Calculated properties

Calculations on Al (space group Fm-3m) (r2SCAN structure) with PBEsol + Boltzmann transport with a constant mean free path (remark: not checked against measurements) yield a [ρ(B) − ρ(0)]/ρ(0) (orbital, B ⊥ J, mean of three axes, Bλ = 100 T nm) of 0.88 %, a [ρ(B) − ρ(0)]/ρ(0) (orbital, B ⊥ J, mean of three axes, Bλ = 1000 T nm) of 22 %, a longitudinal orbital magnetoresistance Δρ/ρ at Bℓ = 100 T nm, averaged over three axes of 0.50 % and a longitudinal orbital magnetoresistance Δρ/ρ at Bℓ = 1000 T nm, averaged over three axes of 9.7 %.